SiGe in R-3m by GFN1-xTB (tight binding) => C44 35.96 GPa